{"compound": "In3GaAl2As6", "space_group": "Cm", "method": "PBEsol", "volume [Å³ per atom]": 25.4}